r2SCAN gives a tantalum-for-gallium substitution (Ta_{Ga}) in B2 CoGa [#221] (sublattice concentration 1/16) (remark: doubtful: the cells may be in different spin or electronic states, so their differences needn't come from the stated change) a change in average atomic volume of 2.580 %.

r2SCAN gives a titanium-for-ytterbium substitution (Ti_{Yb}) in B1 YbAs (sublattice concentration 1/16) a change in average atomic volume of -1.869 %.

r2SCAN predicts that an indium-for-zinc substitution (In_{Zn}) (site 2 of 5) in Y₂AuZn₇ [#21] (sublattice concentration 1/21) has a change in average atomic volume of 1.379 %.

r2SCAN gives a gallium-for-aluminum substitution (Ga_{Al}) in ScZrNi₄Al₂ [#187] (25% Ga-doped) a change in average atomic volume of -0.149 %.

r2SCAN predicts that a zirconium-for-titanium substitution (Zr_{Ti}) in MgTiF₆ [#148] (sublattice concentration 1/4) (remark: doubtful: the cells may differ in a second way, such as a distortion that only some of them made, so their differences needn't come from the stated change) has a change in average atomic volume of -0.343 %.

PBEsol gives a bismuth-for-copper substitution (Bi_{Cu}) in 2H β-CuCNS (sublattice concentration 1/8) (remark: doubtful) a change in average atomic volume of 2.817 %.

r2SCAN gives an iron-for-copper substitution (Fe_{Cu}) in CuO [#87] (sublattice concentration 1/16) (remark: doubtful: the cells may be in different spin or electronic states, so their differences needn't come from the stated change) a change in average atomic volume of 2.587 %.

r²SCAN+D3(BJ) predicts that a selenium-for-bromine substitution (Se_{Br}) in SiS2-type BeBr₂ (25% Se-doped) (remark: doubtful) has a change in average atomic volume of -4.724 %.